{"compound": "D022 TaAl3", "space_group": "I4/mmm", "method": "r²SCAN", "first-neighbor distance r(Al–Al) [Å]": 2.71, "nearest-neighbour bond length d(Ta–Al) [Å]": 2.71}
{"compound": "Na3NpO4(OH)2", "space_group": "Fdd2", "method": "r²SCAN", "nearest-neighbour bond length d(O–H) [Å]": 0.97, "nearest-neighbour bond length d(Np–O) [Å]": 1.90, "nearest-neighbour bond length d(Na–O) [Å]": 2.27}
{"compound": "SiTeS", "space_group": "P21/c", "method": "r²SCAN+rVV10", "nearest-neighbour bond length d(Si–S) [Å]": 2.15, "nearest-neighbour bond length d(Si–Te) [Å]": 2.50}
{"compound": "GeNb3S6", "space_group": "P63/mcm", "method": "r²SCAN", "nearest-neighbour bond length d(Nb–S) [Å]": 2.48, "nearest-neighbour bond length d(Ge–S) [Å]": 2.67}
{"compound": "Bi2MgS4", "space_group": "C2/m", "method": "r²SCAN", "nearest-neighbour bond length d(Mg–S) [Å]": 2.53, "nearest-neighbour bond length d(Bi–S) [Å]": 2.60}
{"compound": "BaSrAs2", "space_group": "P-62m", "method": "r²SCAN+rVV10", "first-neighbor distance r(As–As) [Å]": 2.45, "nearest-neighbour bond length d(Ba–As) [Å]": 3.24, "nearest-neighbour bond length d(Sr–As) [Å]": 3.25}
{"compound": "LuFe2O4", "space_group": "Pm", "method": "r²SCAN+U", "nearest-neighbour bond length d(Fe–O) [Å]": 1.89, "nearest-neighbour bond length d(Lu–O) [Å]": 2.21}
{"compound": "MgBeSi2As4", "space_group": "I-4", "method": "r²SCAN", "nearest-neighbour bond length d(Be–As) [Å]": 2.31, "nearest-neighbour bond length d(Si–As) [Å]": 2.36, "nearest-neighbour bond length d(Mg–As) [Å]": 2.54}
{"compound": "Sr2PtScO6", "space_group": "C2/m", "method": "r²SCAN", "nearest-neighbour bond length d(Pt–O) [Å]": 1.97, "nearest-neighbour bond length d(Sc–O) [Å]": 2.06, "nearest-neighbour bond length d(Sr–O) [Å]": 2.55}
{"compound": "Mg2WO5", "space_group": "Cmcm", "method": "r²SCAN", "nearest-neighbour bond length d(W–O) [Å]": 1.84, "nearest-neighbour bond length d(Mg–O) [Å]": 2.00}
{"compound": "La6MnSn2S14", "space_group": "P3", "method": "r²SCAN", "nearest-neighbour bond length d(Sn–S) [Å]": 2.35, "nearest-neighbour bond length d(Mn–S) [Å]": 2.62, "nearest-neighbour bond length d(La–S) [Å]": 2.85}
{"compound": "Sr2SnS4", "space_group": "Ama2", "method": "r²SCAN+rVV10", "nearest-neighbour bond length d(Sn–S) [Å]": 2.39, "nearest-neighbour bond length d(Sr–S) [Å]": 2.86}
{"compound": "Li6AsS5I", "space_group": "Cc", "method": "r²SCAN", "nearest-neighbour bond length d(As–S) [Å]": 2.17, "nearest-neighbour bond length d(Li–S) [Å]": 2.37, "nearest-neighbour bond length d(Li–I) [Å]": 2.96}
{"compound": "Pb9TiO11", "space_group": "P4", "method": "r²SCAN+rVV10", "nearest-neighbour bond length d(Ti–O) [Å]": 1.74, "nearest-neighbour bond length d(Pb–O) [Å]": 2.29}
{"compound": "KFeCr2O8", "space_group": "C2/m", "method": "r²SCAN+U", "nearest-neighbour bond length d(Cr–O) [Å]": 1.60, "nearest-neighbour bond length d(Fe–O) [Å]": 1.98, "nearest-neighbour bond length d(K–O) [Å]": 2.78}
{"compound": "talc-1A (Mg3Si4O10(OH)2)", "method": "r²SCAN+rVV10", "nearest-neighbour bond length d(H–O) [Å]": 0.96, "nearest-neighbour bond length d(Si–O) [Å]": 1.62, "nearest-neighbour bond length d(Mg–O) [Å]": 2.05}
{"compound": "K2V3O8", "space_group": "P4bm", "method": "r²SCAN+U", "nearest-neighbour bond length d(V–O) [Å]": 1.60, "nearest-neighbour bond length d(K–O) [Å]": 2.77}
{"compound": "In4P6N12S", "space_group": "Cm", "method": "r²SCAN", "nearest-neighbour bond length d(P–N) [Å]": 1.59, "nearest-neighbour bond length d(In–N) [Å]": 2.13, "nearest-neighbour bond length d(In–S) [Å]": 2.39}
{"compound": "GaCr4Se8", "space_group": "F-43m", "method": "r²SCAN", "nearest-neighbour bond length d(Ga–Se) [Å]": 2.42, "nearest-neighbour bond length d(Cr–Se) [Å]": 2.47}
{"compound": "CsSmCdSe3", "space_group": "Cmcm", "method": "r²SCAN+rVV10", "nearest-neighbour bond length d(Cd–Se) [Å]": 2.60, "nearest-neighbour bond length d(Sm–Se) [Å]": 2.95, "nearest-neighbour bond length d(Cs–Se) [Å]": 3.60}
{"compound": "Y2Cu2O2SeS", "space_group": "P4mm", "method": "r²SCAN", "nearest-neighbour bond length d(Y–O) [Å]": 2.23, "nearest-neighbour bond length d(Cu–S) [Å]": 2.36, "nearest-neighbour bond length d(Cu–Se) [Å]": 2.54}
{"compound": "Sr5Ta4O15", "space_group": "P-3m1", "method": "r²SCAN", "nearest-neighbour bond length d(Ta–O) [Å]": 1.86, "nearest-neighbour bond length d(Sr–O) [Å]": 2.53}
{"compound": "Ba2YCoO5", "space_group": "P21/c", "method": "r²SCAN+U", "nearest-neighbour bond length d(Co–O) [Å]": 1.82, "nearest-neighbour bond length d(Y–O) [Å]": 2.18, "nearest-neighbour bond length d(Ba–O) [Å]": 2.65}
{"compound": "Sr2RhRuO6", "space_group": "R-3", "method": "r²SCAN", "nearest-neighbour bond length d(Ru–O) [Å]": 1.96, "nearest-neighbour bond length d(Rh–O) [Å]": 2.03, "nearest-neighbour bond length d(Sr–O) [Å]": 2.47}